{"compound": "extra Zn atom in borophosphosilicate glass at a 3:2:14 ratio of B to P to Si", "system": "E_F at midgap", "method": "DD-PBE0 on r²SCAN geometries", "remark": "not checked against measurements; the glass is a bond-switching model; no lower charge was tried", "preferred charge state [e]": 2}
{"compound": "Ge(111), with one H on each top Ge atom", "system": "etch step (*Ge)3GeBr + HCl(g) → (*Ge)2GeBrCl + *GeH (HCl breaking the Ge-Ge back bond), 1.25 nm² cell", "method": "transition-state theory on rev-vdW-DF2//r²SCAN+rVV10", "remark": "r2SCAN+rVV10 missed its lab check on barriers", "log10 of the reaction rate per free site (s⁻¹) from the gas at 1 Torr and 25 °C": -25.7, "log10 of the reaction rate per free site (s⁻¹) from the gas at 1 Torr and 250 °C": -13.4, "log10 of the reaction rate per free site (s⁻¹) from the gas at 1 Torr and 600 °C": -6.8, "log10 of the surface reaction rate constant in s⁻¹ at 25 °C, from the adsorbed state": -19.7, "log10 of the surface reaction rate constant in s⁻¹ at 250 °C, from the adsorbed state": -6.2}